With PET-MAD-S 1.6 (machine-learned potential), we obtain for a gallium dopant on a zinc site (GaZn) in FrZnAs (P-6m2, no. 187) (1 of 12 replaced) an energy of substitution of 0.09 eV.
Calculations on Li substituting for Ag (12-fold site) in YAg8Al4 (C2/m) (1 in 16) with PBEsol yield an energy of substitution of -0.12 eV.
With vdW-DF2, we obtain for a Si dopant on a P site (next to 4 Al) in orthorhombic InGaAl2P4 (P222_1, orthorhombic) (1 out of 16) (remark: doubtful: it includes the strain energy of another functional's geometry) an energy of substitution of 2.40 eV.
With r²SCAN+D3(BJ), we obtain for As substituting for O (site 3 of 3) in Ba2WO3F4 (Cc) (1 in 12) an energy of substitution of 7.41 eV.